Simulation summary

| crystal | system | theory | remark | vacuum-level shift ΔE_vac from the unmodified surface, with the slab-interior potential as reference [eV] |
|---|---|---|---|---|
| 4H-SiC(0001) (top Si atoms each bonded to one H) after replacing 9.2 H/nm² with Br | 0.98 nm² surface cell | RPBE//r2SCAN+rVV10 | a rebuilt layer, which a real surface needn't reach; on the hexagonally stacked one of this polytype's two terraces; r2SCAN+rVV10 missed its lab check on level shifts | 0.19 |
| a rearranged form of amorphous Al2O3 with F, after replacing 3.6 O per nm² by 2 F each | 1.11 nm² cell | HSE06//r2SCAN+rVV10 | a rebuilt layer, which a real surface needn't reach; one patch of a glass that a learned potential made | -0.23 |
| amorphous Si2N2O functionalized with 1.7 NH2, 3.4 OH and 3.4 NH nm⁻², plus 5.1 adsorbed HF nm⁻² | 1.18 nm² surface cell | RPBE//r2SCAN+rVV10 | a rebuilt layer, which a real surface needn't reach; one patch of a glass that a learned potential made; the starting surface has a lower form | 0.09 |
| initially bare α-MoO3(010), after adsorbing 5.4 HCl per nm² | 1.29 nm² cell | r2SCAN+rVV10 | a rebuilt layer, which a real surface needn't reach; the slab may be too thin | -0.43 |
| diamond(100)-(2×1), with one H on each dimer atom, after replacing 7.9 H per nm² by Cl | 1.01 nm² surface cell | r2SCAN+rVV10 | this method missed its lab check on level shifts | 2.22 |
| initially clean Ge(100)-p(2×2) with buckled dimers after adsorption of 4.7 I atoms per nm² | 1.28 nm² surface cell | RPBE//r2SCAN+rVV10 | r2SCAN+rVV10 missed its lab check on level shifts | 0.64 |
| OH/H2O-terminated AlN(0001) (3:1, one ligand on every top Al) after HCl adsorption at 1.0 nm⁻² | 1.00 nm² surface cell | RPBE//r2SCAN+rVV10 | a rebuilt layer, which a real surface needn't reach; the polar slab has an unscreened field; the starting surface has a lower form | 0.79 |
| clean hexagonal La2O3(0001) surface after substitution of 5.8 O nm⁻² by 2 Cl each | 1.20 nm² surface cell | HSE06//r2SCAN+rVV10 | a rebuilt layer, which a real surface needn't reach | 1.21 |
| initially bare (111)-oriented Cu2O after a surface uptake of 9.7 × 10¹⁴ HCl/cm² | 1.24 nm² surface cell | r2SCAN+rVV10 | a rebuilt layer, which a real surface needn't reach | 0.43 |
| NH2/NH3-terminated GaN(0001) (3:1, one ligand on every top Ga) after HF adsorption at 1.0 nm⁻² | 1.05 nm² surface cell | RPBE//r2SCAN+rVV10 | the polar slab has an unscreened field | -0.13 |
| HF/hydroxylated β-Ga2O3(010) (HF coverage 4.4 nm⁻², initial terminal OH 5.8 nm⁻², initial bridging OH 5.8 nm⁻²) | 1.37 nm² surface cell | rev-vdW-DF2//r2SCAN+rVV10 | a lower structure may exist; the starting surface has a lower form | 0.11 |
| initially bare (110) surface of rutile GeO2 after exchanging 3.7 oxygen atoms per square nanometer for 2 fluorine atoms apiece | 1.07 nm² surface cell | r2SCAN+rVV10 | sensitive to the slab's thickness | 0.96 |
| initially bare (110) surface of rutile SnO2 after exchanging 0.8 oxygen atoms per square nanometer for 2 bromine atoms apiece | 1.29 nm² surface cell | rev-vdW-DF2//r2SCAN+rVV10 | sensitive to the slab's thickness | 0.04 |
| bare TiO2-terminated tetragonal SrTiO3(001) after adsorption of 2.5 HBr per nm² | 1.21 nm² surface cell | HSE06//r2SCAN+rVV10 | a rebuilt layer, which a real surface needn't reach | 1.15 |
| β-Si3N4(10-10) terminated by 4.5 NH2 and 4.5 NH per nm², after substitution of 0.8 NH2 per nm² by Br | 1.32 nm² surface cell | rev-vdW-DF2//r2SCAN+rVV10 | - | 0.38 |
| a rearranged form of α-cristobalite SiO2(101) with NH2, after adsorbing 2.5 HF per nm² | 1.63 nm² cell | rev-vdW-DF2//r2SCAN+rVV10 | the surface is metastable, as it has a lower form | 0.85 |
| bare 2×2-reconstructed Si(111) containing adatoms and rest atoms, following bromine adsorption to 3.9 × 10¹⁴ cm⁻² | 1.53 nm² surface cell | r2SCAN+rVV10 | this method missed its lab check on level shifts | 0.40 |
| rearranged fluorinated monoclinic ZrO2(-111) with surface F, after 2-for-1 replacement of oxygen by fluorine (3.0 O replaced per nm²) | 1.33 nm² surface cell | r2SCAN+rVV10 | a rebuilt layer, which a real surface needn't reach | -0.16 |
| fluorinated (111) surface of bixbyite Y2O3 with 3.1 bridging F atoms per nm², following adsorption of 0.5 HF per nm² | 1.94 nm² surface cell | RPBE//r2SCAN+rVV10 | - | -0.28 |
| F-covered InP(110) at a coverage of 2.7 F atoms/nm², starting from the clean surface | 1.47 nm² surface cell | r2SCAN+rVV10 | a rebuilt layer, which a real surface needn't reach; this method missed its lab check on level shifts | 1.05 |
| initially bare rutile TiO2(110), after replacing 2.6 O per nm² by S | 1.15 nm² surface cell | HSE06//r2SCAN+rVV10 | sensitive to the slab's thickness | 0.30 |
| Cl-covered In0.5Ga0.5As(110) at a coverage of 2.7 Cl atoms/nm², starting from the clean surface | 1.46 nm² surface cell | rev-vdW-DF2//r2SCAN+rVV10 | a rebuilt layer, which a real surface needn't reach; r2SCAN+rVV10 missed its lab check on level shifts; the alloy is an ordered stand-in | 0.94 |